Calculated properties

| Formula | Space group | Case | Theory | Remark | Result |
|---|---|---|---|---|---|
| Lu1 Mo1 O6 Ra2 | No. 139 | point defect P$_{\mathrm{O}}$, 1-in-18 replacement | DFT (r2SCAN) | - | density of states within about 0.4 eV of the Fermi energy 0.339 states/eV per atom |
| Cs2 Si1 Zn1 | No. 63 | point defect Ga$_{\mathrm{Zn}}$, 1-in-8 replacement | hybrid DFT (HSE06) | - | computed largest spacing between adjacent energy levels near the Fermi level 0.743 eV; computed HOMO-LUMO gap 0.000 eV |
| Fe1 Mn3 Ti4 | No. 123 | vanadium atom occupying a Ti lattice site (next to 8 Mn), 1-in-16 replacement | DFT (r2SCAN) | doubtful | density of states within about 0.4 eV of the Fermi energy 0.793 states/eV per atom; spin polarization near the Fermi level -58.01 %; net spin magnetic moment per cell 10.3 μB; maximum atom-resolved spin moment 2.271 μB |
| Au1 Cu1 Sn1 | No. 139 | point defect Li$_{\mathrm{Cu}}$, 1-in-10 replacement | DFT (PBEsol) | - | density of states within about 0.4 eV of the Fermi energy 0.299 states/eV per atom |
| TiAu8 | I4/mmm | - | MS-PBEl | - | density of states within about 0.4 eV of the Fermi energy 0.638 states/eV per atom |
| BaRhPtIn2 | P4/nmm | (100) surface, 9.3 Å film | HISS+SOC | doubtful: it includes the strain energy of another functional's geometry | γ$_{surf}$ 0.90 J m-2 |
| Pd3 Sc2 Zr1 | No. 123 | neutral point defect B$_{\mathrm{i}}$, 24-atom cell, chemical potentials of the pure elements | MACE-MPA-0 (machine-learned potential) | - | formation energy 0.00 eV |
| Ac1 Li2 Rb1 Sb2 | No. 12 | - | SevenNet-l3i5 (machine-learned potential) | - | modulus of rigidity (Hill average) 10.11 GPa; E$_{Hill}$ 25.82 GPa; elastic stiffness constant C$_{11}$ 35.20 GPa; elastic stiffness constant C$_{12}$ 9.99 GPa; elastic stiffness constant C$_{13}$ 13.71 GPa; elastic stiffness constant C$_{33}$ 28.30 GPa |
| Cu1 Li1 Mg1 S1 Si1 Te3 | No. 1 | - | hybrid DFT (HSE06) | - | formation enthalpy -0.67 eV per atom |
| Hf1 O12 Sc6 Zr1 | No. 6 | - | MACE-MPA-0 (machine-learned potential) | - | B$_{0}$ 173 GPa |
| Al2 Hf1 Ir1 | No. 63 | point defect Ru$_{\mathrm{Ir}}$, 1-in-8 replacement | DFT (r2SCAN) | - | substitution energy 1.22 eV |
| Al1 Pt1 Ru1 Ti1 | No. 99 | (110) slab, 8.9 Å thick film | DFT (PBEsol) | - | γ$_{surf}$ 1.76 J m-2 |
| RuCoCu2Al6 | P3m1 | - | DFT (PBEsol) | - | lowest zone-centre optic mode frequency (negative when imaginary) 97.65 cm^-1 |
| Ag1 Cl6 Cs2 Ir1 | No. 225 | (110) slab, 7.1 Å thick film | r2SCAN+SOC | doubtful: it includes the strain energy of another functional's geometry | γ$_{surf}$ 0.28 J m-2 |
| S8 Ti1 V1 Zr2 | No. 10 | point defect Cl$_{\mathrm{S}}$ (site 4 of 4), 1-in-16 replacement | r2SCAN+D3(BJ) | - | density of states within about 0.4 eV of the Fermi energy 0.158 states/eV per atom; spin polarization near the Fermi level 88.01 %; net spin magnetic moment per cell 3 μB; maximum atom-resolved spin moment 1.660 μB |
| Al1 Se2 Y3 | - | thin (001)-oriented layer, film thickness ~13 Å, plane indexed on the ordered lattice, Lu replacing the outermost Y atoms | DFT (PBEsol) | - | vacuum work function 3.12 eV |